Computed values

1. Pb2ZrSnO6 (space group #123): DFT-r2SCAN (remark: doubtful: it includes the strain energy of another functional's geometry) formation energy per atom -2.19 eV atom⁻¹
2. Ga2AlP3 (space group Cmc21), Cmc21 order with 33% unlike pairs: DFT-PBE formation energy per atom -0.48 eV atom⁻¹
3. TaNb2C3 (space group #12), C2/m-type order, 39% pairs of dissimilar atoms: DFT-r2SCAN formation energy per atom -0.60 eV atom⁻¹
4. W3VS7Se (space group P3m1): MACE-MPA-0 (machine-learned potential) (remark: doubtful: it includes the strain energy of another functional's geometry) formation energy per atom -0.78 eV atom⁻¹